{"formula": "Ga₄Zr₈CN₃", "sg": "P3̄m1", "case": "neutral Zr vacancy (site 3 of 4), 48-atom cell", "xc": "HSE06", "density of states within about 0.4 eV of the Fermi level [states/eV per atom]": 0.298}
{"formula": "Fe5Co3", "sg": "Im-3m", "xc": "PBEsol", "volume [Å³ per atom]": 11.0}
{"formula": "Pt₃Ni₃Pd₂Fe₂", "sg": "P1", "xc": "r2SCAN", "energy of formation [eV per atom]": -0.17}
{"formula": "WTaS₃Te", "sg": "Cm", "case": "nanosheet, 2 layers", "xc": "r2SCAN+D3(BJ)", "density of states within about 0.2 eV of the Fermi level [states/eV per atom]": 0.495}
{"formula": "Al₃In₂ScN₆", "sg": "Cm", "case": "Cd substitutional on Al (site 2 of 3), 1 in 9", "xc": "vdW-DF-cx", "computed widest gap near the Fermi level [eV]": 1.511, "computed gap between filled and empty levels [eV]": 0.000}
{"formula": "NbLaBa₂O₆", "sg": "C2/m", "case": "Sr substitutional on Ba, 1 in 6", "xc": "rMGGAC", "computed widest gap near the Fermi level [eV]": 3.759, "computed gap between filled and empty levels [eV]": 3.759}
{"formula": "Y₃C₂", "sg": "R3̄m", "xc": "PBEsol", "volume [Å³ per atom]": 20.6}
{"formula": "Ga₄In₂As₃Sb₃", "sg": "P31m", "case": "Sn substitutional on As, 1 in 9", "xc": "HSE06", "remark": "doubtful: it includes the strain energy of another functional's geometry", "substitution energy [eV]": 1.61}
{"formula": "CuNi", "case": "(001) slab, about 8 Å thick ({10-11} on the underlying hexagonal axes)", "xc": "PBEsol", "density of states within about 0.2 eV of the Fermi level [states/eV per atom]": 1.225, "spin polarisation near the Fermi level [%]": -41.55, "largest spin moment on one atom [μB]": 0.302}
{"formula": "Pd₂Rh", "sg": "I4/mmm", "case": "Ir substitutional on Rh, 1 in 9", "xc": "SevenNet-0 (machine-learned potential)", "substitution energy [eV]": 0.10}
{"formula": "PbCd2Te3", "sg": "P1", "case": "neutral Pb-on-Cd antisite (site 1 of 4), 36-atom cell, from the pure elements", "xc": "PBEsol", "defect formation energy [eV]": 0.50}
{"formula": "IrTiO₄", "sg": "Pmn2₁", "case": "neutral O vacancy (next to 2 Ir and 1 Ti), 48-atom cell, from the pure elements", "xc": "r2SCAN", "defect formation energy [eV]": 3.58}
{"formula": "Al₆FeGe₂(101̄0)", "sg": "P6̄2m", "case": "17.5 Å film", "xc": "PET-OMat-S (machine-learned potential)", "surface energy [J/m²]": 0.62}
{"formula": "ScRa₂SbO₆", "sg": "Fm3̄m", "case": "Mg substitutional on Sc, 1 in 4", "xc": "r2SCAN", "lattice constant a [Å]": 8.329, "mean distance from the doped site to its 6 nearest neighbours [Å]": 2.176, "change in volume per atom [%]": 0.188}
{"formula": "Mg2NiSi", "sg": "P63/mmc", "case": "(10-10) surface, 10.6 Å film", "xc": "PBEsol", "work function [eV]": 3.53}
{"formula": "LiCdI3", "sg": "C2/m", "xc": "r2SCAN-L", "remark": "doubtful: it includes the strain energy of another functional's geometry", "energy of formation [eV per atom]": -1.06}
{"formula": "Ni₂CoSi₃", "sg": "P4/mmm", "xc": "MACE-MPA-0 (machine-learned potential)", "remark": "doubtful: it relaxed to a cell whose proportions differ from the given one's by over 8%", "volume [Å³ per atom]": 10.9}
{"formula": "Al₅N₂AsSb₂", "sg": "Imm2", "xc": "SevenNet-0 (machine-learned potential)", "energy of formation [eV per atom]": -0.40}
{"formula": "AlGaNiRu", "sg": "Pmmm", "case": "Sn substitutional on Al, 12.5% Sn", "xc": "AM05", "density of states within about 0.4 eV of the Fermi level [states/eV per atom]": 0.374}
{"formula": "CsCaInBr6", "sg": "P312", "xc": "r2SCAN+D4", "remark": "doubtful", "hole mass (harmonic mean over directions) [m_e]": 4.331}
{"formula": "Cr₄TaTi", "sg": "F4̄3m", "case": "Mn substitutional on Ti, 1 in 4", "xc": "r2SCAN", "lattice constant a [Å]": 6.841, "mean distance from the doped site to its 16 nearest neighbours [Å]": 2.858, "change in volume per atom [%]": -0.677}
{"formula": "Pd₄Sr₃Sb₄", "sg": "Pmmm", "case": "neutral Sr antisite on the Sb site (3-fold site), 33-atom cell, from the pure elements", "xc": "TM", "remark": "doubtful: it includes the strain energy of another functional's geometry", "defect formation energy [eV]": 1.81}
{"formula": "ZnRh₉Mg₂", "sg": "P4/mmm", "case": "Ru substitutional on Rh (site 1 of 4), 1 in 36", "xc": "PBEsol", "substitution energy [eV]": 0.49}
{"formula": "Al₄Mo", "sg": "Cm", "case": "Cu substitutional on Mo (10-fold site), 1 in 6", "xc": "PBEsol", "substitution energy [eV]": 1.47}
{"formula": "PdCr₂Te₆", "sg": "P3̄1m", "xc": "r2SCAN", "density of states within about 0.2 eV of the Fermi level [states/eV per atom]": 0.377, "spin polarisation near the Fermi level [%]": 16.23, "largest spin moment on one atom [μB]": 3.069}
{"formula": "ordered GaSe₀.₅S₀.₅", "sg": "R3̄m", "case": "neutral Ga antisite on the S site, 32-atom cell, from the pure elements", "xc": "MACE-MPA-0 (machine-learned potential)", "remark": "doubtful: it includes the strain energy of another functional's geometry", "defect formation energy [eV]": 2.69}
{"formula": "BaCuSn", "sg": "C2/m", "case": "(010) surface, 8.7 Å film", "xc": "HSE06", "density of states within about 0.2 eV of the Fermi level [states/eV per atom]": 0.312}
{"formula": "Cu₄Ag₅(101̄0)", "sg": "P31m", "case": "12.4 Å film", "xc": "LDA", "work function [eV]": 4.56}
{"formula": "Cd₃LiCsO₄(010)", "sg": "Cm", "case": "7.5 Å film", "xc": "HSE06", "electron affinity [eV]": 2.91}
{"formula": "PtIr₈", "sg": "C2/m", "xc": "LDA", "density of states within about 0.4 eV of the Fermi level [states/eV per atom]": 1.018}
{"formula": "corundum-type V₂O₃", "case": "S substitutional on O, 1 in 24", "xc": "r2SCAN", "remark": "doubtful: the cells may be in different spin or electronic states, so their differences needn't come from the stated change", "density of states within about 0.4 eV of the Fermi level [states/eV per atom]": 0.499, "spin polarisation near the Fermi level [%]": 62.06, "net spin moment of the cell [μB]": 22.01, "largest spin moment on one atom [μB]": 1.619}
{"formula": "ordered AlP₀.₈As₀.₂", "sg": "Cm", "xc": "r2SCAN", "energy of formation [eV per atom]": -0.72}